DFT results

trigonal AlSi2HS (space group P3m1) by r2SCAN+rVV10 -> average electron effective mass 0.53 mₑ